First-principles data

Compound, Case, Functional, Remark, Result
"amorphous multicomponent oxide with In, Ga and Zn cations in a mole ratio of 10:1:1", "O atom (bonded to 3 In; 3.98 Å from the defect) at an O vacancy holding one H (charge -1; as H on metal; the missing O was bonded to 3 In; nearest metals In at 2.1 Å, In at 2.2 Å, In at 2.3 Å, In at 2.6 Å and In at 3.6 Å)", r2SCAN, "such values missed their lab check; a learned potential made the glass; it may ionize in a larger cell; metals trap two of the electrons, and in HSE06 such forms are almost never as stable as charge +1", ¹⁷O QCC (C_Q) 5.04 MHz; electric-field-gradient (EFG) asymmetry η 0.77
amorphous InGaZnO4 (a-InGaZnO4), "O atom (bonded to 1 In, 2 Ga and 1 Zn; 3.10 Å from the defect) at interstitial H (charge -1; as a hydroxyl; nearest metals Zn at 2.2 Å, Ga at 2.4 Å, Ga at 2.6 Å, In at 2.7 Å and Ga at 3.1 Å)", HSE06 on r²SCAN geometries, "such values missed their lab check; a learned potential made the glass; the structure isn't a minimum in HSE06; metals trap two of the electrons, and in HSE06 such forms are almost never as stable as charge +1; includes a lasting rearrangement of the glass", ¹⁷O QCC (C_Q) -3.19 MHz
"amorphous multicomponent oxide with In, Ga and Zn cations in a mole ratio of 3:2:1", "O atom (bonded to 3 In and 1 Ga; 3.33 Å from the defect) at an O vacancy holding one H (charge -1; as H on metal; the missing O was bonded to 2 In and 2 Ga; nearest metals In at 2.0 Å, In at 2.3 Å, Ga at 2.3 Å, Ga at 2.3 Å and In at 2.9 Å)", LAK on r²SCAN geometries, "such values missed their lab check; a learned potential made the glass; it may ionize in a larger cell; metals trap two of the electrons, and in HSE06 such forms are almost never as stable as charge +1", ¹⁷O QCC (C_Q) 1.19 MHz
amorphous In-Zn mixed oxide with a molar In-to-Zn ratio of 1:1, "O atom (bonded to 1 In and 3 Zn; 3.78 Å from the defect) at an O vacancy holding two H (charge +2; as one H on metal and a hydroxyl; the missing O was bonded to 4 In; nearest metals In at 1.9 Å, In at 2.2 Å, In at 2.3 Å, In at 2.3 Å and Zn at 3.5 Å)", r2SCAN, such values missed their lab check; a learned potential made the glass, ¹⁷O QCC (C_Q) 3.42 MHz; electric-field-gradient (EFG) asymmetry η 0.66